Compound  System  Method  TS bond distance of the cleaving H–H bond [Å]  Transition-state imaginary-mode wavenumber with immobile slab atoms, sign dropped [cm^-1]  q_ads(TS), net Bader charge [e]  ZPE difference between transition state and initial state [eV]
the reaction H2* → 2 H* on Al/Ir-terminated IrAl(110) precovered with 4.9 I per nm²  1.02 nm² cell  rev-vdW-DF2  1.16  1038  -0.50  -0.01